Simulation summary

DFT (PBEsol) gives a CaClInO$_{2}$(100) slab [C2/m] (slab thickness = 5.4 Å) an electron affinity of 4.99 eV.